First-principles data

BrIZr [P-3m1] by r2SCAN+rVV10 → formation energy -1.24 eV atom⁻¹
sodium lead sulfide (NaPb7S8) [Fm-3m] by DFT-PBEsol → cell volume per atom 24.9 Å³ per atom